Relaxed structures from a DFT study of a P vacancy near the interface of Al2O3 on In-terminated InP(001)

They can include metastable forms and reference structures, such as a clean host or a free molecule. Learned potentials proposed many of the starting structures, and made any amorphous part.

A periodic cell (Al58H2In56O98P47, net moment 1 μB), relaxed in r2SCAN:
261
Lattice="11.8136 0 0 0 11.8136 0 0.3338 0.4991 31.6408" pbc="T T T"
In 6.459 5.705 0.007
In 0.519 0.12 0.079
In 8.992 3.04 0.148
O 7.903 10.832 0.117
In 2.768 3.281 0.24
In 11.5 6.288 0.173
In 6.073 0.023 0.435
In 8.933 9.215 0.928
In 2.944 9.066 1.003
P 4.532 4.734 1.561
P 7.423 1.763 1.709
P 10.293 4.63 1.705
P 1.558 1.682 1.845
P 7.327 7.465 1.789
P 1.362 7.39 1.85
P 10.663 10.757 1.881
P 4.558 10.617 2.049
In 8.977 0.293 3.212
In 11.836 3.184 3.196
In 5.916 3.263 3.164
In 3.066 6.048 3.227
In 8.858 6.067 3.282
In 0.063 9.085 3.344
In 2.977 0.284 3.425
In 5.979 8.968 3.385
P 1.55 4.607 4.706
P 10.39 7.544 4.75
P 7.516 10.55 4.691
P 4.545 1.764 4.754
P 10.384 1.76 4.76
P 7.401 4.617 4.785
P 4.421 7.556 4.799
P 1.569 10.499 4.858
In 6.007 0.206 6.171
In 11.854 0.24 6.214
In 3.011 3.171 6.236
In 0.097 6.095 6.231
In 8.943 9.065 6.205
In 8.937 3.192 6.277
In 5.935 6.107 6.258
In 3.003 8.999 6.361
P 1.522 1.71 7.704
P 7.455 1.673 7.696
P 4.452 4.646 7.739
P 7.443 7.611 7.686
P 10.408 10.538 7.69
P 4.518 10.565 7.688
P 10.472 4.626 7.769
P 1.568 7.453 7.851
In 3.028 0.24 9.14
In 5.96 3.152 9.144
In 8.918 6.11 9.138
In 8.931 0.201 9.164
In 5.97 9.085 9.169
In 11.906 9.079 9.157
In 0.186 3.203 9.351
In 2.994 5.909 9.455
P 10.377 1.685 10.648
P 4.399 1.795 10.629
P 7.41 4.689 10.621
P 10.372 7.629 10.625
P 1.502 10.61 10.628
P 7.41 10.592 10.646
P 4.509 7.608 10.654
In 2.73 3.567 11.626
In 8.898 3.207 12.046
In 2.981 9.097 12.023
In 5.931 0.327 12.081
In 8.88 9.123 12.127
In 11.859 0.269 12.167
In 5.969 6.161 12.169
In 11.66 6.341 12.355
P 1.531 1.952 13.418
P 4.368 4.639 13.455
P 4.445 10.583 13.457
P 7.432 1.794 13.555
P 10.352 4.625 13.638
P 1.542 7.686 13.635
P 10.345 10.58 13.617
P 7.489 7.611 13.651
In 3.01 0.376 14.793
In 5.856 3.213 14.993
In 3.023 6.108 15.024
In 5.97 9.209 14.954
In 8.896 0.332 15.055
In 11.874 3.191 15.141
In 11.752 9.078 15.144
In 8.923 6.104 15.196
P 1.426 10.823 16.307
P 4.615 1.495 16.414
P 4.59 7.618 16.419
P 7.273 10.789 16.46
P 10.396 1.682 16.635
P 7.364 4.584 16.599
P 1.561 4.72 16.578
P 10.494 7.464 16.743
In 2.955 9.178 17.409
In 8.807 9.134 17.533
In 3.03 2.945 17.642
In 6.292 6.455 17.948
In 8.801 3.008 18.141
In 0.309 0.446 18.163
O 1.48 7.992 18.322
In 6.026 0.357 18.44
In 0.51 6.176 18.468
O 7.282 8.121 18.589
O 1.49 2.036 18.769
O 7.759 1.409 19.129
O 4.417 3.316 19.142
H 9.544 4.096 19.261
O 2.646 10.177 19.285
O 8.595 10.249 19.352
O 4.296 0.683 19.738
O 3.317 5.98 19.658
Al 1.294 9.019 19.726
O 5.601 10.245 19.799
O 0.665 4.59 19.905
Al 7.11 9.301 19.914
Al 4.553 4.822 19.986
O 6.024 5.833 19.95
O 11.395 9.343 19.979
O 11.512 11.79 20.087
Al 1.085 2.912 20.232
Al 10.072 10.659 20.317
Al 3.948 10.847 20.309
O 11.706 6.942 20.613
Al 4.345 2.229 20.732
Al 7.925 1.415 20.945
O 11.369 2.465 20.997
O 6.214 2.173 21.113
Al 3.035 6.799 21.139
O 2.235 8.329 21.075
O 2.559 2.921 21.218
O 9.491 0.448 21.327
Al 0.395 5.487 21.392
O 7.118 8.232 21.376
Al 6.155 6.712 21.528
Al 10.933 8.334 21.484
O 4.709 4.011 21.574
O 9.533 9.542 21.596
O 8.492 3.055 21.691
Al 11.335 0.797 21.796
O 3.148 10.637 21.974
Al 10.216 3.251 22.132
Al 6.653 3.668 22.116
O 2.062 5.637 22.13
O 4.491 6.893 22.128
O 7.261 11.945 22.125
O 4.233 1.16 22.329
O 10.873 4.882 22.396
O 1.204 0.894 22.541
O 6.87 5.434 22.542
Al 3.02 4.061 22.584
O 9.828 7.38 22.62
Al 2.125 9.244 22.613
Al 8.433 8.563 22.671
O 0.306 9.05 22.665
Al 5.908 1.057 22.802
Al 8.907 11.512 23.003
Al 2.816 12.118 22.989
O 10.804 11.457 23.204
O 10.929 2.286 23.442
O 6.442 2.666 23.565
Al 10.189 6.016 23.647
O 1.565 3.708 23.758
O 2.843 8.087 23.776
O 4.104 4.725 23.869
O 8.502 9.976 23.853
Al 0.99 2.022 23.954
Al 3.775 6.544 23.975
O 7.575 7.696 24.015
Al 11.731 10.212 23.971
O 8.763 1.109 24.149
Al 7.157 6.013 24.246
O 1.75 10.321 24.227
O 8.872 5.184 24.441
O 2.746 1.208 24.539
O 6.09 0.421 24.576
O 11.669 6.345 24.591
Al 7.261 1.732 24.798
O 5.282 6.841 24.843
Al 1.131 5.087 24.867
Al 10.232 1.628 25.097
Al 2.363 8.96 25.245
Al 8.138 8.947 25.285
O 12.02 1.407 25.41
Al 4.989 4.505 25.38
O 6.723 4.745 25.412
O 2.567 5.94 25.381
O 10.956 9.553 25.406
O 6.328 9.557 25.578
O 9.409 7.578 25.754
Al 8.457 4.122 25.896
Al 11.326 7.751 25.873
O 10.158 3.309 25.977
Al 5.377 8.155 26.046
Al 6.045 11.231 26.049
Al 3.652 1.361 26.059
O 4.575 2.924 26.127
O 7.766 2.49 26.247
O 1.003 4.26 26.449
O 1.208 8.302 26.379
O 3.696 8.731 26.356
O 9.689 0.456 26.485
O 4.529 11.781 26.739
O 8.556 9.714 26.893
Al 10.233 10.509 26.882
Al 0.72 0.956 26.994
O 4.468 5.293 26.997
Al 2.588 5.063 27.141
Al 11.374 3.574 27.244
O 11.065 6.518 27.198
Al 9.299 6.632 27.237
O 6.536 7.439 27.237
O 12.033 11.154 27.238
O 2.36 1.413 27.309
O 8.613 5.037 27.438
O 6.903 12.071 27.402
Al 8.389 1.276 27.591
Al 2.571 8.064 27.743
Al 4.789 3.614 27.892
O 11.512 1.976 28.045
O 1.901 6.404 28.106
Al 5.532 6.304 28.255
Al 7.635 8.851 28.252
O 3.048 3.768 28.368
O 10.787 9.409 28.418
O 4.133 7.519 28.533
Al 5.365 12.13 28.535
O 4.866 2.042 28.621
O 6.133 4.605 28.639
Al 12.061 6.117 28.561
O 6.059 9.671 28.616
O 8.819 7.463 28.659
O 8.542 2.665 28.759
O 11.656 4.412 28.826
Al 0.39 10.345 28.771
Al 3.047 1.893 28.941
Al 7.863 4.243 28.91
O 1.981 9.5 28.852
O 9.201 12.112 29.035
O 3.668 11.918 29.339
Al 10.653 1.204 29.423
Al 5.153 8.533 29.564
Al 9.99 8.388 29.68
O 11.455 7.096 29.812
O 8.453 9.531 29.762
O 6.106 7.073 29.924
O 11.786 11.691 29.902
Al 3.005 10.476 29.973
Al 8.04 11.199 30.003
O 6.436 12.007 30.022
O 1.731 2.132 30.151
Al 0.564 3.478 30.181
O 8.116 4.824 30.614
O 10.906 2.466 30.73
O 4.156 9.345 30.714
H 4.287 2.975 30.879
O 1.283 4.716 31.209
O 10.361 8.433 31.433
O 2.105 10.812 31.438

A periodic cell (Al58H2In56O98P47, charge +1), relaxed in HSE06:
261
Lattice="11.8136 0 0 0 11.8136 0 0.3338 0.4991 31.6408" pbc="T T T"
In 6.431 5.697 0.008
In 0.52 0.114 0.069
In 8.974 3.038 0.141
O 7.868 10.799 0.115
In 2.741 3.282 0.242
In 11.48 6.286 0.174
In 6.063 11.814 0.439
In 8.911 9.198 0.907
In 2.931 9.063 0.977
P 4.514 4.723 1.566
P 7.413 1.747 1.705
P 10.277 4.624 1.705
P 1.543 1.669 1.845
P 1.353 7.393 1.845
P 7.311 7.454 1.793
P 10.639 10.744 1.867
P 4.542 10.6 2.051
In 5.892 3.239 3.139
In 8.959 0.274 3.196
In 11.816 3.172 3.173
In 3.06 6.054 3.212
In 8.843 6.062 3.269
In 0.04 9.078 3.317
In 2.966 0.272 3.411
In 5.963 8.956 3.379
P 4.53 1.75 4.746
P 10.367 1.746 4.744
P 1.535 4.605 4.678
P 10.366 7.552 4.736
P 7.494 10.543 4.688
P 7.348 4.626 4.754
P 4.405 7.553 4.802
P 1.56 10.474 4.838
In 5.985 0.192 6.162
In 11.828 0.189 6.155
In 3.02 3.203 6.191
In 8.852 3.17 6.189
In 0.114 6.126 6.17
In 8.92 9.065 6.195
In 5.907 6.106 6.263
In 2.985 8.988 6.36
P 1.558 1.662 7.633
P 10.365 4.699 7.643
P 7.436 1.667 7.682
P 7.422 7.612 7.68
P 10.392 10.536 7.684
P 4.489 10.566 7.686
P 4.425 4.642 7.75
P 1.546 7.437 7.85
In 11.617 2.925 8.87
In 8.888 0.177 9.147
In 5.95 3.15 9.129
In 11.887 9.071 9.144
In 3.028 0.227 9.175
In 8.883 6.14 9.16
In 5.923 9.062 9.155
In 2.908 5.838 9.465
P 10.355 1.701 10.644
P 4.418 1.789 10.631
P 7.397 4.69 10.606
P 4.445 7.563 10.622
P 10.371 7.632 10.628
P 1.495 10.595 10.617
P 7.381 10.575 10.629
In 2.882 3.562 11.768
In 2.982 9.09 12.022
In 5.946 0.326 12.083
In 11.899 0.292 12.137
In 8.893 3.262 12.062
In 5.984 6.202 12.134
In 8.88 9.147 12.116
In 11.682 6.384 12.372
P 1.532 1.979 13.42
P 4.441 10.592 13.438
P 7.449 1.805 13.539
P 4.461 4.685 13.493
P 10.361 4.669 13.633
P 7.469 7.65 13.617
P 10.349 10.643 13.557
P 1.548 7.721 13.652
In 3.012 0.377 14.789
In 8.899 0.339 15.048
In 5.911 3.221 15.025
In 3.071 6.155 15.006
In 5.969 9.239 14.952
In 11.84 3.206 15.142
In 11.696 9.127 15.117
In 8.951 6.21 15.183
P 1.401 10.856 16.291
P 4.676 1.448 16.386
P 4.583 7.664 16.432
P 1.694 4.642 16.515
P 7.283 10.802 16.454
P 10.39 1.698 16.63
P 7.416 4.625 16.578
P 10.526 7.524 16.699
In 2.925 9.228 17.405
In 8.816 9.129 17.505
In 3.077 2.822 17.639
In 6.31 6.463 17.924
In 8.796 3.013 18.147
In 0.296 0.463 18.165
O 1.504 7.974 18.323
In 6.06 0.319 18.462
In 1.241 5.98 18.594
O 7.283 8.124 18.561
O 1.492 2.04 18.784
O 7.757 1.409 19.134
O 4.375 3.341 19.155
H 9.509 4.064 19.306
O 2.635 10.172 19.285
O 8.604 10.229 19.339
O 4.315 0.688 19.733
O 3.189 5.966 19.712
Al 1.285 8.968 19.755
O 5.613 10.254 19.783
O 5.919 5.892 19.917
Al 7.121 9.289 19.897
O 0.683 4.552 19.992
Al 4.503 4.83 20.016
O 11.402 9.335 19.99
O 11.493 11.788 20.066
Al 1.102 2.868 20.285
Al 10.075 10.634 20.314
Al 3.945 10.85 20.304
O 11.883 6.994 20.729
Al 4.365 2.232 20.75
Al 7.934 1.415 20.953
O 11.373 2.443 21.022
O 6.225 2.195 21.111
O 2.313 8.376 21.09
Al 3.006 6.815 21.24
O 9.492 0.432 21.332
O 2.578 2.897 21.254
O 7.123 8.221 21.359
Al 0.399 5.489 21.457
Al 6.153 6.711 21.52
Al 10.971 8.333 21.512
O 4.701 4.021 21.583
O 9.546 9.527 21.596
O 8.504 3.045 21.704
Al 11.33 0.771 21.795
O 3.162 10.669 21.977
Al 6.682 3.659 22.129
O 4.5 6.865 22.135
O 7.267 11.958 22.132
Al 10.223 3.238 22.153
O 2.078 5.619 22.198
O 4.257 1.171 22.337
O 10.861 4.875 22.415
O 1.202 0.891 22.547
O 6.882 5.431 22.521
Al 3.029 4.042 22.623
O 9.842 7.376 22.621
Al 2.149 9.278 22.63
Al 8.445 8.554 22.662
O 0.335 9.082 22.672
Al 5.923 1.057 22.823
Al 8.916 11.508 23.007
Al 2.829 12.147 22.987
O 10.812 11.452 23.205
O 10.93 2.292 23.47
O 6.463 2.659 23.572
Al 10.186 6.021 23.663
O 1.565 3.697 23.779
O 2.857 8.081 23.769
O 8.503 9.967 23.842
O 4.115 4.714 23.894
Al 0.975 2.016 23.963
Al 3.774 6.528 24.007
O 7.578 7.692 24.005
Al 11.751 10.223 23.983
O 8.778 1.094 24.163
Al 7.159 6.009 24.239
O 1.771 10.318 24.241
O 8.868 5.186 24.448
O 2.75 1.215 24.542
O 6.104 0.421 24.59
O 11.671 6.341 24.599
Al 7.279 1.724 24.806
O 5.288 6.84 24.85
Al 1.132 5.085 24.875
Al 10.23 1.634 25.121
Al 2.371 8.945 25.242
Al 8.143 8.947 25.277
O 12.017 1.405 25.423
Al 4.998 4.502 25.401
O 6.727 4.745 25.408
O 2.568 5.937 25.387
O 10.968 9.559 25.411
O 6.335 9.561 25.588
O 9.415 7.578 25.745
Al 8.46 4.127 25.905
Al 11.33 7.756 25.874
O 10.16 3.317 25.993
Al 3.65 1.368 26.068
O 4.575 2.928 26.148
Al 5.384 8.157 26.051
Al 6.051 11.235 26.066
O 7.779 2.491 26.247
O 1.215 8.299 26.375
O 3.701 8.727 26.353
O 9.69 0.463 26.51
O 1.001 4.272 26.459
O 4.538 11.8 26.751
O 8.565 9.712 26.886
Al 10.238 10.511 26.886
Al 0.715 0.964 27.008
O 4.465 5.297 27.005
Al 2.585 5.069 27.149
O 11.063 6.533 27.205
Al 9.299 6.64 27.233
O 6.534 7.444 27.247
O 12.027 11.165 27.25
O 2.357 1.417 27.314
Al 11.377 3.584 27.253
O 8.608 5.049 27.442
O 6.903 12.082 27.419
Al 8.389 1.289 27.605
Al 2.573 8.07 27.74
Al 4.777 3.625 27.904
O 11.514 1.989 28.059
O 1.902 6.413 28.109
Al 7.644 8.854 28.247
Al 5.527 6.312 28.259
O 3.039 3.776 28.374
O 10.792 9.416 28.424
O 4.133 7.53 28.53
Al 5.36 12.158 28.541
O 4.855 2.061 28.646
O 6.125 4.615 28.643
Al 12.063 6.128 28.56
O 6.08 9.67 28.634
O 8.822 7.468 28.657
O 8.532 2.681 28.763
O 11.657 4.424 28.831
O 1.98 9.512 28.846
Al 0.389 10.354 28.775
Al 3.038 1.903 28.944
Al 7.853 4.254 28.911
O 9.186 12.133 29.06
O 3.665 11.93 29.338
Al 10.646 1.211 29.427
Al 5.156 8.536 29.561
Al 9.992 8.39 29.675
O 11.466 7.102 29.82
O 8.466 9.538 29.754
O 6.084 7.069 29.94
O 11.778 11.698 29.909
Al 3.007 10.483 29.959
Al 8.018 11.196 29.994
O 6.421 12.017 30.034
O 1.72 2.133 30.157
Al 0.552 3.478 30.182
O 8.09 4.817 30.63
O 10.887 2.479 30.731
O 4.151 9.35 30.705
H 4.265 3 30.882
O 1.264 4.702 31.229
O 10.338 8.409 31.434
O 2.106 10.816 31.426

A periodic cell (Al58H2In56O98P47, charge +1), relaxed in HSE06:
261
Lattice="11.8136 0 0 0 11.8136 0 0.3338 0.4991 31.6408" pbc="T T T"
In 6.431 5.706 0.006
In 0.518 0.135 0.058
In 8.972 3.046 0.136
O 7.862 10.815 0.106
In 2.735 3.307 0.229
In 11.488 6.292 0.167
In 6.063 0.021 0.431
In 8.911 9.215 0.887
In 2.931 9.086 0.977
P 4.514 4.74 1.571
P 7.414 1.761 1.71
P 10.275 4.637 1.701
P 1.536 1.699 1.832
P 1.356 7.412 1.847
P 7.311 7.474 1.784
P 10.633 10.764 1.861
P 4.544 10.624 2.05
In 5.894 3.258 3.142
In 8.959 0.288 3.204
In 11.803 3.181 3.174
In 3.07 6.083 3.211
In 8.847 6.085 3.255
In 0.035 9.099 3.309
In 2.974 0.319 3.386
In 5.975 8.983 3.372
P 1.536 4.62 4.663
P 10.357 7.575 4.731
P 7.493 10.566 4.704
P 4.533 1.772 4.756
P 10.359 1.763 4.762
P 7.373 4.635 4.75
P 4.42 7.582 4.805
P 1.545 10.546 4.803
In 0.085 6.109 6.139
In 5.992 0.222 6.184
In 11.823 0.219 6.187
In 2.986 3.201 6.184
In 8.853 3.183 6.226
In 5.957 6.135 6.237
In 8.921 9.084 6.21
In 3.011 9.108 6.286
P 1.551 1.688 7.672
P 7.417 1.697 7.727
P 4.468 4.625 7.709
P 10.38 4.7 7.67
P 1.485 7.592 7.714
P 7.438 7.623 7.707
P 4.502 10.601 7.718
P 10.384 10.555 7.706
In 11.633 2.955 8.959
In 3.186 6.309 9.043
In 8.886 0.194 9.178
In 3.025 0.254 9.216
In 5.94 3.165 9.219
In 8.929 6.171 9.198
In 5.985 9.125 9.179
In 11.836 9.084 9.209
P 7.436 4.685 10.631
P 1.504 10.586 10.638
P 10.364 1.679 10.689
P 4.342 1.853 10.702
P 10.505 7.502 10.7
P 4.516 7.632 10.691
P 7.436 10.568 10.692
In 2.703 3.515 11.989
In 5.926 0.33 12.104
In 8.922 3.249 12.124
In 0.294 5.921 12.09
In 8.96 9.031 12.125
In 2.943 9.08 12.099
In 11.884 0.23 12.187
In 5.991 6.126 12.177
P 4.427 4.66 13.547
P 4.461 10.565 13.466
P 1.498 1.846 13.553
P 7.449 1.779 13.56
P 10.443 4.655 13.605
P 1.521 7.608 13.61
P 7.497 7.591 13.636
P 10.353 10.556 13.604
In 3.035 0.297 14.882
In 5.991 9.187 14.96
In 8.903 0.294 15.059
In 5.91 3.19 15.051
In 3.031 6.143 15.066
In 11.764 9.026 15.106
In 11.822 3.186 15.185
In 8.989 6.102 15.156
P 1.412 10.767 16.332
P 4.635 1.483 16.443
P 4.616 7.615 16.443
P 7.282 10.767 16.461
P 10.384 1.648 16.646
P 7.428 4.591 16.59
P 1.575 4.698 16.576
P 10.512 7.46 16.728
In 2.96 9.147 17.434
In 8.817 9.11 17.533
In 3.032 2.927 17.661
In 6.327 6.431 17.956
In 0.308 0.437 18.168
In 8.801 2.977 18.151
O 1.486 7.972 18.341
In 6.037 0.334 18.466
In 0.574 6.143 18.488
O 7.293 8.106 18.584
O 1.483 2.028 18.773
O 7.748 1.396 19.141
O 4.405 3.313 19.154
H 9.547 4.057 19.269
O 2.672 10.148 19.293
O 8.613 10.225 19.341
O 4.308 0.673 19.747
O 3.294 5.965 19.677
Al 1.304 9.002 19.743
O 5.626 10.251 19.795
O 0.66 4.572 19.919
O 6.004 5.829 19.943
Al 7.127 9.285 19.912
Al 4.536 4.815 20.003
O 11.413 9.337 19.996
O 11.5 11.784 20.077
Al 1.088 2.896 20.246
Al 10.078 10.641 20.323
Al 3.961 10.839 20.321
O 11.72 6.93 20.618
Al 4.351 2.223 20.746
Al 7.927 1.409 20.959
O 11.373 2.45 21.008
O 6.217 2.172 21.121
O 2.245 8.323 21.09
O 2.562 2.912 21.229
Al 3.028 6.788 21.158
O 9.489 0.431 21.33
Al 0.393 5.476 21.403
O 7.118 8.216 21.371
Al 6.153 6.7 21.526
Al 10.942 8.32 21.49
O 4.708 4.003 21.584
O 9.533 9.515 21.586
O 8.497 3.045 21.693
Al 11.334 0.781 21.795
O 3.15 10.638 21.977
Al 10.219 3.238 22.138
Al 6.657 3.659 22.123
O 2.056 5.627 22.144
O 4.493 6.881 22.129
O 7.266 11.952 22.141
O 4.242 1.152 22.337
O 10.872 4.871 22.403
O 1.202 0.889 22.546
O 6.875 5.426 22.538
Al 3.018 4.056 22.594
O 9.83 7.368 22.622
Al 2.128 9.244 22.62
Al 8.436 8.549 22.669
O 0.31 9.037 22.672
Al 5.913 1.058 22.816
Al 8.912 11.509 23.009
Al 2.817 12.121 22.991
O 10.808 11.442 23.194
O 10.927 2.283 23.452
O 6.456 2.66 23.569
Al 10.192 6.009 23.652
O 1.565 3.703 23.767
O 2.85 8.083 23.775
O 8.505 9.965 23.843
O 4.101 4.729 23.873
Al 0.982 2.019 23.954
Al 3.776 6.542 23.974
O 7.567 7.694 24.016
Al 11.734 10.203 23.968
O 8.775 1.096 24.163
Al 7.17 6.005 24.24
O 1.751 10.311 24.224
O 8.872 5.185 24.448
O 2.743 1.206 24.542
O 6.099 0.425 24.59
O 11.666 6.342 24.598
Al 7.274 1.728 24.799
Al 1.133 5.088 24.866
O 5.273 6.832 24.858
Al 10.229 1.639 25.113
Al 2.363 8.951 25.239
Al 8.138 8.95 25.282
O 12.015 1.423 25.418
Al 4.983 4.543 25.39
O 6.723 4.751 25.413
O 2.568 5.937 25.383
O 10.961 9.558 25.41
O 6.327 9.566 25.592
O 9.406 7.584 25.752
Al 8.453 4.129 25.904
Al 11.323 7.756 25.87
O 10.153 3.32 25.988
Al 5.376 8.159 26.047
Al 3.647 1.387 26.06
O 4.558 2.957 26.137
Al 6.045 11.243 26.065
O 7.772 2.493 26.245
O 1.209 8.305 26.376
O 3.695 8.739 26.353
O 9.69 0.469 26.506
O 0.995 4.28 26.454
O 4.536 11.819 26.753
O 8.561 9.72 26.89
Al 10.235 10.517 26.881
Al 0.712 0.974 26.999
O 4.46 5.318 27.012
Al 2.579 5.082 27.139
Al 11.373 3.59 27.244
O 11.058 6.538 27.203
Al 9.294 6.644 27.235
O 12.025 11.174 27.243
O 2.353 1.43 27.309
O 6.526 7.456 27.252
O 8.604 5.052 27.442
O 6.9 12.086 27.421
Al 8.386 1.294 27.599
Al 2.568 8.081 27.738
Al 4.771 3.643 27.893
O 11.513 1.998 28.056
O 1.9 6.422 28.108
Al 7.644 8.859 28.25
Al 5.519 6.324 28.262
O 3.031 3.789 28.37
O 10.791 9.425 28.423
O 4.128 7.548 28.536
Al 5.354 12.179 28.535
O 4.851 2.08 28.64
O 6.121 4.627 28.644
Al 12.061 6.135 28.555
O 8.82 7.473 28.661
O 6.088 9.682 28.651
O 8.531 2.686 28.763
O 11.65 4.432 28.824
O 1.977 9.526 28.847
Al 0.386 10.366 28.77
Al 3.034 1.921 28.933
Al 7.847 4.259 28.908
O 9.181 12.138 29.055
O 3.661 11.948 29.337
Al 10.638 1.221 29.419
Al 5.153 8.549 29.565
Al 9.995 8.397 29.673
O 11.464 7.107 29.817
O 8.471 9.544 29.761
O 6.075 7.078 29.946
O 11.775 11.711 29.904
Al 3.004 10.501 29.957
Al 8.007 11.203 29.982
O 6.415 12.037 30.03
O 1.722 2.152 30.157
Al 0.547 3.491 30.172
O 8.085 4.824 30.63
O 10.886 2.488 30.729
O 4.148 9.369 30.708
H 4.273 3.038 30.877
O 1.255 4.723 31.219
O 10.348 8.421 31.434
O 2.106 10.837 31.426
